When LaCuTa2O7Br (space group P4/mmm) is calculated with r2SCAN, the energy above hull (E_hull) is 44 meV atom⁻¹, the E_coh is 6.50 eV per atom, the ρ is 7.08 g/cm³ and the formation energy E_f calculated with spin–orbit coupling (SOC) is -2.749 eV per atom.